Simulation summary

Crystal & System & Theory & Si–C(leaving group) Wiberg bond index & IAO partial charge of the central Si [e] & Intrinsic atomic orbital (IAO) charge of the departing carbon [e] \\
\hline
intermediate in the aqueous cleavage of the Si-C bond of Si(OSiH3)(OH)2-CH3 (a cluster model of a low-k organosilicate) by water (helped by ethylenediamine) & 3 further explicit waters, etchant at 1 mol/L, associative path; at this point: adduct & ωB97M-V/SMD//B3LYP-D4 & 0.76 & 1.76 & -0.92 \\